the aqueous equilibrium CH2N4 ⇌ CHN4⁻ + H⁺, ligand, in any protonation state: tetrazolate / ωB97M-V/SMD//B3LYP-D4 with 12 explicit outer waters plus a DLPNO-CCSD(T) correction found without them (remark: the method's mean absolute error on like measurements is 1.0 log units) / −log₁₀ Ka (T = 25 °C): 4.1
acid dissociation [ZrF2(OH)2(H2O)2] ⇌ [ZrF2(OH)3(H2O)]⁻ + H⁺ in water / r²SCAN-D4/SMD//B3LYP-D4 with 12 explicit outer waters (remark: the same calculation in ωB97M-V/SMD missed its lab check; the method's mean absolute error on like measurements is 2.6 log units) / −log₁₀ Ka (T = 25 °C): 4.5